{"compound": "GeHfO3", "space_group": "Pm-3m", "system": "on the lattice of GeTiO3", "method": "SevenNet-0 (machine-learned potential)", "wavenumber of the lowest-lying optical phonon at the Brillouin zone centre (negative if imaginary) [cm^-1]": -307.5}
{"compound": "tetragonal GaN2Y", "space_group": "P4/mmm", "method": "PBEsol", "wavenumber of the lowest-lying optical phonon at the Brillouin zone centre (negative if imaginary) [cm^-1]": -248.4}
{"compound": "monoclinic GeO7SiY2", "space_group": "Cm", "method": "SevenNet-l3i5+D3(BJ) (machine-learned potential)", "wavenumber of the lowest-lying optical phonon at the Brillouin zone centre (negative if imaginary) [cm^-1]": 88.98}
{"compound": "tetragonal BiLiO6Zr2", "space_group": "P4/mmm", "method": "PBE", "wavenumber of the lowest-lying optical phonon at the Brillouin zone centre (negative if imaginary) [cm^-1]": -232.4}
{"compound": "rhombohedral ordered Ge0.75Si0.25", "space_group": "R-3m", "system": "(0001)-plane biaxial strain: +1.5%, cell clamped out of plane", "method": "GFN1-xTB (tight binding)", "wavenumber of the lowest-lying optical phonon at the Brillouin zone centre (negative if imaginary) [cm^-1]": 47.05}
{"compound": "tetragonal Cd7Sn", "space_group": "P4/mmm", "method": "LDA", "wavenumber of the lowest-lying optical phonon at the Brillouin zone centre (negative if imaginary) [cm^-1]": 30.15}
{"compound": "Al5PAs3Sb", "space_group": "R3m", "method": "SevenNet-l3i5 (machine-learned potential)", "wavenumber of the lowest-lying optical phonon at the Brillouin zone centre (negative if imaginary) [cm^-1]": 44.69}
{"compound": "trigonal Se", "space_group": "P3_121", "method": "RPBE+D3", "wavenumber of the lowest-lying optical phonon at the Brillouin zone centre (negative if imaginary) [cm^-1]": 98.44}
{"compound": "Pb2MgS2Se", "space_group": "P-3m1", "method": "PBEsol", "wavenumber of the lowest-lying optical phonon at the Brillouin zone centre (negative if imaginary) [cm^-1]": 50.55}
{"compound": "rhombohedral CuPSe2", "space_group": "R3m", "method": "SevenNet-0 (machine-learned potential)", "wavenumber of the lowest-lying optical phonon at the Brillouin zone centre (negative if imaginary) [cm^-1]": 36.08}
{"compound": "cubic perovskite BaO3Ti", "method": "PBEsol", "wavenumber of the lowest-lying optical phonon at the Brillouin zone centre (negative if imaginary) [cm^-1]": -200.7, "average high-frequency dielectric constant": 6.818, "static refractive index n(0) averaged over directions": 2.611, "signed birefringence (nε − nω)": 0.000, "experimental value": "refractive index = 2.42 (cubic, mean index); BaO3Ti (P4mm): electronic permittivity = 5.4, size of the birefringence = 0.07 (single crystal)"}
{"compound": "monoclinic AlAsInN3", "space_group": "P2_1", "method": "PBEsol", "wavenumber of the lowest-lying optical phonon at the Brillouin zone centre (negative if imaginary) [cm^-1]": 59.71}